DFT results

the Σ3 (55-7)/(-1-13)[1-10] asymmetric tilt grain boundary in diamond-cubic Si by r2SCAN (remark: a lower structure may exist; the boundary was relaxed in a higher electronic state) -> shortest Si–Si interatomic distance 2.28 angstrom